First-principles data

Compound	Symmetry	Case	Theory	Remark	Result
Hf₂Ni₄Si₄Ti	Immm, no. 71	Co_Ni center, substituted fraction x = 1/12	optB88-vdW	doubtful: it includes the strain energy of another functional's geometry	substitution energy 0.08 eV
NaCuF₃ (sodium copper trifluoride)	Pnma, no. 62	(001) face, 5.4 Å thick layer	DFT-r2SCAN	-	EA 5.16 eV
Al₃CoTi₄	Cm, no. 8	(010) face, 7.5 Å thick layer	DFT-PBEsol	-	vacuum work function 3.73 eV
Sn2GeSi	P63mc	neutral Si-on-Sn antisite (next to 1 Si and 3 Sn), 32-atom cell, from the pure elements	DFT-r2SCAN	-	energy of formation -0.12 eV